[DFT-r2SCAN] interstitial O at the coincidence interface of IrAl(110) with Ta-terminated WC-type TaN(0001), one solute atom per 1.14 nm², matched at 9:16 surface cells, rotated by 5.9°, TaN strained by -0.4% and -4.2% (remark: not checked against measurements; an idealized interface, with no sites tried inside the TaN; the host has moments that may be an artifact; the conductor would break within itself first): free-surface segregation energy from an interstitial site in bulk IrAl (negative if bound) (solute on the IrAl fracture surface) = -3.87 eV